Formula  Symmetry  Case  Theory  Remark  Result  experimental value
ZrBr2 (zirconium(II) bromide)  Fm-3m  -  PBEsol  -  crystallographic density D_x 5.809 g cm⁻³; mean NN distance 2.856 angstrom; a-axis lattice constant 6.597 angstrom; average nearest-neighbor distance at the 6-coordinate Br site 3.004 angstrom  ZrBr2 (phase not stated): density = 5 g/cm³
HfZrCN  P3m1  -1.2% uniaxial strain along [1-100]  PBEsol  -  volume per atom 12 Å³/atom  -
Ba2FeNbO6 (barium ferroniobate)  P4/mmm  -  PBEsol+U  not the ground state  density of electronic states g(E) within roughly 0.2 eV on either side of the Fermi level 0.038 states/eV per atom; spin polarisation of the electronic states near the Fermi level 52.59 %; largest atomic spin magnetic moment 4.372 μ_B  -
Y2Al3BN6  P3m1  lattice fixed to that of In2Al3BN6  PBE0  -  calculated E_g 3.5 eV  -